OFR2 gives the (100) surface of CaZn2Sn2 (I4/mmm) (9.0 Å film) a mean density of states in a window of roughly ±0.2 eV centred on EF of 0.398 states/eV per atom. hybrid DFT (HSE06) gives the (110) surface of Co2Pt2Ni7 (C2/m) (9.7 Å film) an electron work function of 4.15 eV. DFT-PBEsol gives ordered In0.5Al1.5O3 (Cm) a volume of 10.0 Å3/atom. hybrid DFT (HSE06) predicts that AlBSb2 (I-42d) has a density of 4.743 g/cc, an avg. NN distance rNN of 2.402 Å, a unit cell dimension a of 9.857 Å, a c-axis lattice parameter of 8.110 Å, an average distance from Al to its 4 nearest neighbors of 2.609 Å and an average distance from B to its 4 nearest neighbors of 2.365 Å.